| formula | system | theory | remark | result |
|---|---|---|---|---|
| TiN(111) with θ(O) = 1 at the next N sites and θ(H) = 1/3 on top of the O | reaction Ru(PhEt)(Et-chd) → C16H21Ru* + H* (by C-H scission; Ru(PhEt)(Et-chd) = (1-ethyl-1,4-cyclohexadiene)(ethylbenzene)ruthenium), 0.93 nm² surface unit cell | r²SCAN+rVV10 | this method missed its lab check on barriers; crowded by its periodic images | transition-state energy relative to the adsorbed state 3.26 eV; E_TS − E(separated reactants) 1.86 eV |
| amorphous HfO2 with 6.7 OH per nm² | reaction Si2H6 → SiH2(SiH3)* + H*, 1.19 nm² cell, gas at 10 Pa | transition-state theory on rev-vdW-DF2//r²SCAN+rVV10 | this method missed its lab check on sticking probabilities; a lower path may exist; one patch of a glass that a learned potential made; other bonds change too; the product can fall back, so it assumes a further step that takes 1 s; the saddle may be that of another motion; with estimated vibrations | log10 of the net rate per site in s⁻¹ at 150 °C, ignoring competing reactions -14.7; log10 of the net rate per site in s⁻¹ at 250 °C, ignoring competing reactions -14.5; log10 of the net rate per site in s⁻¹ at 350 °C, ignoring competing reactions -14.3; log10 of the net rate per site in s⁻¹ at 450 °C, ignoring competing reactions -14.2 |